Calculated properties

Formula  Symmetry  Case  Theory  Remark  Result  measured
SiH3SiH2 adsorbed on Si-terminated CoSi2(111) precovered with 5.4 SiCl per nm²  -  1.12 nm² cell  rev-vdW-DF2  this method missed its lab check on clean surfaces; a bond is so stretched that an adsorbate may be little more than its pieces  change in adsorption energy relative to the clean surface (positive = weaker binding) 0.46 eV  -
a free-standing (-101) film of 8 cation layers cut from monoclinic (P21/c) HfO2  -  2×1 cell, bare  r2SCAN+rVV10  not checked against measurements  mean bond length in cation plane 1 from each surface, averaged over both sides 2.063 angstrom; mean bond length in cation plane 2 from each surface, averaged over both sides 2.122 angstrom; mean bond length in cation plane 3 from each surface, averaged over both sides 2.130 angstrom; mean bond length in cation plane 4 from each surface, averaged over both sides 2.126 angstrom  -
elemental silicon-I  -  complex of a H interstitial defect and an O interstitial defect, charge +1, Cs symmetry, atom: the defect's H, with 2 Si as neighbours  r2SCAN meta-GGA  -  Si-H-Si angle 137 deg  -
TaO + Br⁻ channel of DEA to gaseous TaOBr  -  -  PBE0-D3(BJ)//ωB97X-D3(BJ)  not checked against measurements; a ground state's spin is unsure  0 K thermochemical threshold energy 0.65 eV  -
isolated Cu atom on a suspended pristine 1T-PtSe2 monolayer  -  -  r2SCAN+rVV10  this method missed its lab check  binding energy at the most stable site, relative to the free atom (positive = bound) 2.19 eV; energy at the penetration transition state, referenced to the free atom -0.91 eV; energy at the most stable site relative to bulk Cu 1.95 eV; E_f of the penetration transition state (μ_Cu = bulk Cu) 3.22 eV  -
thermal ALD of MoSi2 on Si-terminated tetragonal MoSi2(112) from Mo(N(CH3)2)4, then SiHCl3, then H2  -  doses: 10 Pa for 2 s then 100 Pa for 10 s then 100 Pa for 10 s, with 5 s purges  a mean-field microkinetic model on r2SCAN+rVV10//rev-vdW-DF2 (worse than guessing on published processes)  this model missed its lab check; growth from the precursor alone may be false; the model has no sink for the precursor's carbon, so any that stays limits growth; unlimited, CVD-like growth from an endless supply of gas, off the film's composition, with solid Mo2C favoured  net Mo atom uptake per ALD cycle at 300 °C 17 atoms/nm²; net Si atom uptake per ALD cycle at 300 °C 0.00 atoms/nm²; net Mo atom uptake per ALD cycle at 400 °C 1200 atoms/nm²; net Si atom uptake per ALD cycle at 400 °C 0.028 atoms/nm²  -
gas-phase dissociation BMe3(OH2)⁻ (in loosely held pieces) → BMe2(OH2) + CH3⁻  -  -  ωB97M-V//ωB97X-D3(BJ)  not checked against measurements; the ion is at best metastable; a dipole-bound anion wouldn't show in this basis  D(0 K) 3.65 eV  -
initially clean (10-10) surface of GaN after 1.0 N per nm² have each been replaced by 3 Cl  -  lateral cell area of 0.99 nm²  rev-vdW-DF2//r2SCAN+rVV10  -  vacuum level offset between the modified and unmodified surfaces (modified minus unmodified), referenced to the bulk-like region of the slab 1.12 eV  -
amorphous In-Ga-Zn oxide (In:Ga:Zn = 2:1:3)  -  O atom (bonded to 1 In, 1 Ga and 2 Zn; 3.47 Å from the defect) at interstitial H (charge +1; as a hydroxyl; nearest metals In at 2.3 Å, Zn at 2.5 Å, In at 2.6 Å, Zn at 3.0 Å and In at 3.1 Å)  LAK on r2SCAN geometries  such values missed their lab check; a learned potential made the glass  NQCC C_Q for ¹⁷O -1.00 MHz  -
CuAu-I ordered GaInAs2  P-4m2  S on the As site, In and Ga in alternate (001) planes (the real alloy is mostly random), charge +1, atom: In with 3 As at 2.61 to 2.62 Å and 1 S at 2.66 Å, 2.7 Å from the defect  HSE06 ΔSCF on r2SCAN geometries  such values missed their lab check, which had only other elements; one k-point can split like atoms by about 0.3 eV  In 3d core-level binding energy shift from the defect-free crystal 0.58 eV  -
Al4Zr2C5  R-3m  r2SCAN lattice parameters and atomic positions  HSE06 + Boltzmann transport with a constant relaxation time  the same calculation in r2SCAN missed its lab check on Hall coefficients for a constant mean free path; so anisotropic that a polycrystal's value can lie far from the mean  ordinary Hall coefficient R0 at 295 K in a weak field parallel to a (negative for electron-like carriers) 7.14 ×10⁻¹⁰ m³/C; RH (ordinary, B → 0, B ∥ c, T = 295 K, negative if electron-like) -14.4 ×10⁻¹⁰ m³/C; direction-averaged ordinary low-field Hall coefficient RH at 295 K (negative for electrons) -0.048 ×10⁻¹⁰ m³/C  -
Ruddlesden-Popper Sr5Ti4O13  -  (001) film at +3% biaxial strain, space group Cmc21, the ideal Ruddlesden-Popper cell's axes a ≤ b, single domain at 0 K and fixed strain  DFT (PBEsol)  the same calculation in r2SCAN+rVV10 missed its lab check; the cell is polar, so this may be a frozen ferroelectric's response  static relative permittivity εr (lowest principal value) 31.2; intermediate principal static dielectric constant 37.0; max. principal static k-value 61.1  -
gaseous CH3SO2CH2  -  -  ωB97M-V//ωB97X-D3(BJ)  not checked against measurements  EA (adiabatic) 2.16 eV  -
pristine W(110) slab  -  band of the up-and-down vibration of H bonded to three W (mixed with the in-plane vibration of H bonded to three W; one mode per cell) at the reacting site before the step Cl* + H* → HCl (earlier: HCl dissociates at a bond to H), lateral cell size 1.1 nm²  rev-vdW-DF2  such values missed their lab check in r2SCAN+rVV10  harmonic vibrational frequency 1216 1/cm  -
rock-salt magnesium monoxide  -  complex of B on the Mg site and B on the Mg site, charge 0, C2 symmetry, local vibrational mode: the 6th highest of 6  r2SCAN meta-GGA  the structure may be metastable in r2SCAN; may lie within the host's longitudinal optical band  mode KE fraction on one Mg (2.52 Å from defect B) 0.02; fraction of the mode's kinetic energy on one O atom 1.60 Å from the defect B atom 0.02; tilt of the oscillation direction away from ⟨110⟩ for the other B atom of the defect complex 1 deg  -
gas-phase reaction PH2(NMe2) → PH + HNMe2  -  -  transition-state theory on ωB97M(2)//PBE0-D3(BJ)  not checked against measurements; the products need a change of spin  decadic logarithm of k∞ in s⁻¹ at a temperature of 200 °C -11.0; decadic logarithm of k∞ in s⁻¹ at a temperature of 300 °C -6.8; decadic logarithm of k∞ in s⁻¹ at a temperature of 400 °C -3.8  -
one K atom on free-standing monolayer 1H-NbS2 with one S vacancy in the upper face  -  where it lands from above  rev-vdW-DF2  the same calculation in r2SCAN+rVV10 missed its lab check  out-of-plane position relative to the sheet centre plane 2.91 angstrom  -
NH2/NH-terminated a-Si3N4 (4.3 NH2 nm⁻², 4.3 NH nm⁻²)  -  B atom (bonded to 3 F, and to N of the surface) of intact adsorbed BF3, adsorption density 0.86 nm⁻²  PBEsol ΔSCF on r2SCAN+rVV10 geometries  not checked against measurements; one small patch, and a learned potential made the glass; the surface is metastable, as it has a lower form  B 1s binding energy shift relative to B bonded to 3 F in gas-phase BF3 -4.90 eV  -
one H atom on free-standing monolayer h-BN with a four-atom hole (one N and its three neighbours) whose 6 rim atoms are replaced by O  -  at the TS for diffusion through the layer  r2SCAN+rVV10  -  E_def(sheet) 0.00 eV; magnetic moment from the integrated net spin density 1 μ_B  -
cubic SiC (3C, F-43m) with 3.12% of the silicon atoms replaced by aluminum (1.5×10²¹ cm⁻³)  -  regularly spaced neutral dopants, constrained to the pristine r2SCAN cell, no SO coupling  HSE06 on r2SCAN geometries  this method missed its lab check  m*_opt (holes) 0.712 m0; unscreened plasma frequency 1.71 eV  -
SiO/Ir(211) adsorption system  -  -  detailed balance with unit sticking on RPBE//rev-vdW-DF2  the same calculation in rev-vdW-DF2 missed its lab check on binding energies  log10(k_des/s⁻¹) at 200 °C -18.0; log10(k_des/s⁻¹) at 300 °C -12.0; log10(k_des/s⁻¹) at 400 °C -7.7  -
amorphous SiCN:H dielectric whose H atomic fraction is 39% (represented by Si36N22C28H54)  -  one H2O molecule  transition-state theory on r2SCAN on r2SCAN+rVV10 geometries  not checked against measurements; the glass is a bond-switching model; for the intact gas, which may also react with the glass; uncertain by an order of magnitude or more; a real film may be far more permeable  log10 permeability in mol/(m s Pa) at 200 °C (dilute-gas limit, median of 5 cells) -17.6; log10 permeability in mol/(m s Pa) at 400 °C (dilute-gas limit, median of 5 cells) -16.7  -
h-BN monolayer, free-standing, with a 21.8° tilt grain boundary of 5- and 7-membered rings with like-atom B-B bonds, and one Ni atom  -  -  rev-vdW-DF2 on r2SCAN+rVV10 geometries  the same calculation in r2SCAN+rVV10 missed its lab check  binding energy at the most stable site, relative to the free atom (positive = bound) 1.96 eV; energy at the penetration transition state, referenced to the free atom -0.33 eV; energy at the global minimum site vs. adatom on the pristine sheet -0.85 eV; energy difference between the penetration transition state and an adatom on the pristine sheet, positive if the transition state is higher 0.78 eV  -
gas-phase dissociation GeH2(NMe3)⁺ → GeH(NMe3) + H⁺  -  -  ωB97M-V//ωB97X-D3(BJ)  not checked against measurements  D(0 K) 9.51 eV  -
CH2N(ads) → HCN(ads) + H(ads) on the Mo(321) surface  -  -  RPBE//rev-vdW-DF2  not checked against measurements  reaction energy for separately adsorbed reactants and products -0.55 eV  -
Cl occupying the oxygen site in underdense a-InGaZnO4 (ρ = 5.24 g cm⁻³)  -  O site originally coordinated by Ga (1.82 Å), Zn (1.90 Å) and In (2.11 Å)  HSE06 hybrid DFT  a learned potential made the glass; not checked against measurements; one site in one model; the ion has left its site, so it's more like an interstitial near a neutral vacancy  (+/-) level's depth below the conduction band minimum -0.17 eV  -
Ga-doped wurtzite Al0.75Sc0.25N with Ga on 8.33% of cation sites  -  (0001)-oriented film at 0% biaxial strain, single Al32Sc12Ga4N48 special quasirandom structure  r2SCAN+rVV10  -  effective coordination number of nitrogen 3.8; mean bond distance of N to its bonded neighbours 1.934 angstrom  -
gaseous IrF  -  name: iridium monofluoride  binary-encounter-Bethe (BEB) theory on Hartree-Fock orbitals with an ωB97M-V threshold  not checked against measurements; its ionization threshold is unsure; Hartree-Fock's electronic state may differ from DFT's  ⟨σ_ion v⟩ for Maxwellian electrons at kT_e = 2 eV 1.8e-16 m³/s; ⟨σ_ion v⟩ for Maxwellian electrons at kT_e = 3 eV 1.4e-15 m³/s; ⟨σ_ion v⟩ for Maxwellian electrons at kT_e = 5 eV 8.8e-15 m³/s; ⟨σ_ion v⟩ for Maxwellian electrons at kT_e = 10 eV 4.4e-14 m³/s  -
4H-carborundum  -  Zn on the Si site, 4H polytype, charge -1, spin 1/2, on the hexagonal site of Si, about Cs symmetry, nucleus: Zn with 4 C at 2.00 to 2.17 Å, part of the defect, 2.17 Å from the atom with the most spin  DD-PBE0 on HSE06 geometries  the isotropic part lacks core polarization  ⁶⁷Zn isotropic hyperfine interaction A_iso -30.3 MHz; ⁶⁷Zn dipolar hyperfine coupling T (A∥ = a_iso + 2T) 10.6 MHz  -
gaseous ZrClBr3  -  name: tribromochlorozirconium  ωB97M-V without VV10//ωB97X-D3(BJ)  -  total dipole moment 0.09 D  -
pentatitanium trisilicide (Ti5Si3)  P6_3/mcm  (0001) face, outer planes as cut: Ti3Si3/Ti2/Ti3Si3/Ti2 at depths of 0.0/1.3/2.6/3.8 Å  r2SCAN+rVV10//rev-vdW-DF2  not checked against measurements  WF 4.4 eV  Ti5Si3 (P63/mcm): work function = 3.71 eV
a stack of α-In2Se3-type In2S3 (fourfold side up), α-In2Se3-type In2S3 (fourfold side down) and α-In2Se3-type In2S3 (fourfold side down) (bottom to top) in AcBbA BaAcB AbBcA stacking  -  sites lettered from the bottom, anions in capitals  optB86b-vdW  not checked against measurements; rough, as the gap is nearly or fully closed  interlayer spacing between layers 1 and 2 from the bottom (nearest atomic planes) 3.000 angstrom; interlayer spacing between layers 2 and 3 from the bottom (nearest atomic planes) 2.927 angstrom  -